Simulation summary

Formula, Case, Method, Remark, Result
Si dangling bond (Si₂O back-bonds) near the interface of SiO2 with Si0.75Ge0.25(001) strained to the Si lattice, "0.7 Å into the Si0.75Ge0.25 from interface 2, total charge +1, reaction: Si-H → bare Si + H on a nearby anion", DFT-HSE06, one path at one site in one model; this method missed its lab check, backward barrier 0.03 eV
"hydroxylated monoclinic HfO2(-111), with 2.3 terminal OH and 2.3 bridging OH per nm²", "reaction O-H* + O-Zr(NMe2)3* → (O)2Zr(NMe2)2* + HNMe2 (later ligand exchange; following O-H* + Zr(NMe2)4 → O-Zr(NMe2)3* + HNMe2; the grafted Zr is bonded to two O of the surface), 1.31 nm² cell", r2SCAN+rVV10, this method missed its lab check on barriers; other bonds change too, reverse reaction barrier relative to the adsorbed product state 0.78 eV
"Si(100)-(2×1), with one H on each dimer atom", "etch step (*Si)SiBr3 → *SiBr + SiBr2(g) (SiBr2 leaving; once the site has reacted with 2 HBr), 1.18 nm² cell", HSE06-D3(BJ)//r2SCAN+rVV10 with a CCSD(T) cluster correction, r2SCAN+rVV10 missed its lab check on barriers; may include the relief of strain in an etched pit; the saddle may be that of another motion, activation energy of the reverse reaction starting from the adsorbed products 0.27 eV
fluorinated anatase TiO2(001) with 4.7 terminal F per nm², "etch step HBr(g) → Br (on 1 Ti) + H (on 1 O), with the surface's Ti-F formed (HBr splitting its H-Br bond, starting over Ti and O), A = 1.28 nm² per surface cell", HSE06-D3(BJ)//r2SCAN+rVV10, not checked against measurements; a higher saddle may lie on the way; the saddle covers only a later part of the step; the saddle covers only part of the step, barrier height for the reverse reaction 0.76 eV
Ga dangling bond with two Sb and one O back-bond near the Al2O3/Ga-terminated GaSb(001) interface, "0.2 Å into the GaSb from interface 1, the upper cation-terminated (001) face of GaSb against Al2O3, total charge 0, reaction: Ga• + HF → Ga-F + H", HISS, "one path at one site in one model; the released atom ends up bonded, not free; an end point may not be fully relaxed; the climb out of an intermediate well exceeds this barrier; more than one step, with one saddle converged; the products have a lower arrangement; not checked against measurements", backward barrier 1.08 eV
wurtzite ZnO(0001) with a bridging hydroxyl coverage of 5.6 OH/nm², "reaction O-H* + SnBr4 → O-SnBr3* + HBr (first ligand exchange), lateral cell area of 1.08 nm²", RPBE//r2SCAN+rVV10, r2SCAN+rVV10 missed its lab check on barriers; a higher saddle may lie on the way; the polar slab has an unscreened field; the saddle covers only a later part of the step; the saddle covers only part of the step; the saddle may be that of another motion, reverse reaction barrier relative to the adsorbed product state 0.09 eV
(0001) surface of β-Si3N4 covered with NH2 (6.0 nm⁻²) and NH (6.0 nm⁻²), "reaction N-Si(SiCl3)Cl2* + NH2 → N-Si(SiCl3)Cl(NH2)* + Cl (ligand's substitution by a radical; following N-H* + Si2Cl6 → N-Si(SiCl3)Cl2* + HCl; the grafted Si is bonded to one NH of the surface; SiCl3 = trichlorosilyl), lateral cell size 1.50 nm²", r2SCAN+rVV10, "not checked against measurements; a barrierless path may exist; a state is metallic, and so sensitive to the k-mesh", "reverse barrier height measured from the adsorbed product state 1.54 eV; overall Ea (max. rise from any state to a later state, incl. desorption) 1.46 eV"
Nb(110) with 0.8 F per nm² on its terrace, "etch step *NbF4 + *F → NbF5(g) (the Nb is an adatom, and takes F from the terrace), 1.23 nm² cell", RPBE//r2SCAN+rVV10, not checked against measurements; a higher saddle may lie on the way; the product is barely a minimum, "activation energy of the reverse reaction, measured from the adsorbed products -0.02 eV"